Experiment gives HfSe2 (phase not stated) a work function of 5.5 eV (6-monolayer MBE film on AlN). According to LDA, a sheet of HfSe2 (P63/mmc) (4 layers) (remark: doubtful: the cell may not be fully relaxed) has a workfunction of 5.91 eV.